First-principles data

GaSF (space group R3m)
functional: rVV10
mean atomic volume: 19.4 Å^3/atom